Calculated properties

When Se in Pmma (-1.5% biaxial strain in the (001) plane) is calculated with DFT (LDA), the density of states within about 0.2 eV of the Fermi level is 0.426 states/eV per atom and the mean Fermi velocity is 10.26 10⁵ m/s.
When Ba2Zr2N3F3 in P4mm ((001)-plane biaxial strain: -1%) is calculated with DFT-PBE (remark: doubtful: the k-mesh, or the interpolation on it, may be too coarse), the density of states within about 0.2 eV of the Fermi level is 0.135 states/eV per atom.
When Ti2Pd3AlCl2 in I-4m2 is calculated with PBE+D3(BJ), the density of states within about 0.2 eV of the Fermi level is 0.644 states/eV per atom.
We ran rev-vdW-DF2 on GeIn2S2Te2 in R3m and found that its density of states within about 0.2 eV of the Fermi level is 0.517 states/eV per atom.
We ran PW91 on Cs2LiInI6 in P4/mmm (remark: doubtful) and found that its density of states within about 0.2 eV of the Fermi level is 0.127 states/eV per atom.
When Ni2AsSb in P-6m2 (under 4 GPa pressure) is calculated with DFT-PBE, the density of states within about 0.2 eV of the Fermi level is 0.520 states/eV per atom and the mean Fermi velocity is 5.872 10⁵ m/s.
We ran WC on TaP in P-6m2 and found that its density of states within about 0.2 eV of the Fermi level is 0.150 states/eV per atom and its mean Fermi velocity is 4.152 10⁵ m/s.
When CuCdInO3 in P3m1 is calculated with PBEsol+D3, the density of states within about 0.2 eV of the Fermi level is 0.369 states/eV per atom.
When InPbTe in R-3m (under 3 GPa pressure) is calculated with DFT-r2SCAN, the density of states within about 0.2 eV of the Fermi level is 0.180 states/eV per atom.
When RuNiAl2 in P4/mmm ((001)-plane biaxial strain: -3%) is calculated with DFT-PBEsol, the density of states within about 0.2 eV of the Fermi level is 0.354 states/eV per atom, the mean Fermi velocity is 5.426 10⁵ m/s, the energy relative to the unstrained cell is 25.64 meV/atom and the mean in-plane stress, positive in tension is -10.98 GPa.
When FeCo2NiB4 in Pm is calculated with DFT (LDA) (remark: doubtful), the density of states within about 0.2 eV of the Fermi level is 0.236 states/eV per atom.
When BiSbTe3 in Immm is calculated with DFT (LDA), the density of states within about 0.2 eV of the Fermi level is 0.653 states/eV per atom.